First-principles data

| Crystal | Space group | System | Functional | Remark | Result | expt. |
|---|---|---|---|---|---|---|
| zinc-blende HgSe | F-43m | (110) surface, 6.6 Å film | HSE06 | - | electron affinity 4.48 eV | - |
| MgBeO2 | P3m1 | (11-20) surface, 4.5 Å film | PBEsol | - | electron affinity 2.15 eV | - |
| Si2GeN4 | P21/m | (010) surface, 4.4 Å film | PET-MAD-S 1.6 (machine-learned potential) | - | surface energy per unit area 2.84 J m⁻² | - |
| chalcopyrite zinc germanium arsenide | - | Cd substitutional on Zn, 1 in 8 | r2SCAN | - | a-axis length 5.717 angstrom; unit-cell parameter c 11.21 angstrom; avg. dopant–NN distance (4 neighbors) 2.589 angstrom; ΔV_atom/V_atom 1.560 % | - |
| Cd2SSe | P-4m2 | Mn substitutional on Cd, 12.5% Mn | PBEsol | - | total spin moment ms of the cell 5 μB; largest local spin magnetic moment μ_spin 4.040 μB | - |
| cobalt aluminide | P-6m2 | (11-20) face, 4.1 Å film | MEAM (force field) | - | surface energy per unit area 1.91 J m⁻² | - |
| Cs2HfS3 | P21/m | (010) surface, 3.9 Å film | HSE06@PBE | - | calculated bandgap 3.67 eV | - |
| Ag2S | Cmcm | (100) surface, 9.3 Å film | PET-MAD-S 1.6 (machine-learned potential) | - | surface energy per unit area 0.32 J m⁻² | - |
| AsBi3Ga4 | Amm2 | Se substitutional on As, 1 in 4 | PBE | - | a-axis length 4.469 angstrom; cell length b 8.923 angstrom; unit-cell parameter c 12.59 angstrom; avg. dopant–NN distance (4 neighbors) 2.722 angstrom; ΔV_atom/V_atom 1.262 % | - |
| InBi | - | (100) film, about 12 Å thick, with Sb for the outermost Bi | PBE | doubtful | N(E) within ~0.2 eV of EF 0.447 states/eV per atom | - |
| cubic antiperovskite Ca3OSn | - | neutral Sn vacancy defect, 35-atom cell | PBE | - | calculated largest energy gap near the Fermi level 0.421 eV; calculated HOMO-LUMO gap 0.000 eV | - |
| In | Fm-3m | (001) surface, 12.0 Å film | PET-MAD-S 1.6 (machine-learned potential) | - | surface energy per unit area 0.39 J m⁻² | In (I4/mmm): mean surface energy = 0.674 J/m² (high temperature, near melting point) |
| diplatinum silicide | Pnma | (010) face, 7.3 Å film | PBEsol | doubtful | N(E) within ~0.2 eV of EF 0.317 states/eV per atom | - |
| hexagonal GeMnNi | - | Au substitutional on Ni, 25% Au | PBE | - | N(E) within ~0.4 eV of EF 0.609 states/eV per atom; spin polarization near EF -14.72 %; total spin moment ms of the cell 12.44 μB; largest local spin magnetic moment μ_spin 3.503 μB | - |
| C49-titanium disilicide | - | neutral Ti vacancy defect, 30-atom cell | optB88-vdW | - | N(E) within ~0.4 eV of EF 0.290 states/eV per atom | - |
| C2Hf2NZr | C2/m | - | r2SCAN | - | heat of formation -1.49 eV per atom | - |
| HgP4 | P21/c | - | HSE06@PBE | - | calculated bandgap 1.20 eV | - |
| rhombohedral molybdenum disulfide | - | 2D sheet, 3 layers | HSE06@PBE | - | calculated bandgap 1.57 eV | - |
| CCoIr3 | P4/mmm | - | PET-OMat-S (machine-learned potential) | - | arithmetic mean of the Voigt and Reuss shear moduli 72.45 GPa; isotropic Young's modulus in the Voigt–Reuss–Hill (VRH) scheme 199.9 GPa; highest Gamma-point phonon wavenumber of the calculated cell 500.6 cm^-1 | - |
| Mo3TaWY | R3m | - | MACE-MPA-0 (machine-learned potential) | - | heat of formation 0.09 eV per atom | - |
| Hf3N5Ti2 | R-3m | neutral Hf vacancy defect (site 2 of 2), 40-atom cell, from the pure elements | r2SCAN+SOC | doubtful: it includes the strain energy of another functional's geometry | E_f 2.68 eV | - |
| Ga3O6Y | R3 | - | PBE0 | - | calculated bandgap 5.42 eV | - |
| N3NbTiZr | Imm2 | - | PW91 | - | N(E) within ~0.4 eV of EF 0.405 states/eV per atom | - |
| In2Ga4As5Sb | Cm | - | PBEsol | - | bulk modulus K 60 GPa | - |